Calculated properties

With r²SCAN+SOC, we obtain for CaNi2As2 in I4/mmm (relaxed using the r2SCAN functional) a Sharvin conductance per unit area through the (001) plane of 0.699 ×10¹⁵ S/m², a Sharvin conductance per unit area through the (100) plane of 0.545 ×10¹⁵ S/m², a Sharvin conductance per unit area through the (110) plane of 0.543 ×10¹⁵ S/m², a Sharvin conductance per unit area through the (101) plane of 0.579 ×10¹⁵ S/m² and a Sharvin conductance per unit area through the (111) plane of 0.563 ×10¹⁵ S/m².
Calculations on dissociative electron capture by gaseous IrClBr3 to give IrClBr2 + Br⁻ with B2GP-PLYP-D3(BJ)//ωB97X-D3(BJ) (remark: not checked against measurements; a ground state's spin is unsure) yield a minimum energy thermochemically required for the reaction at 0 K of -1.27 eV.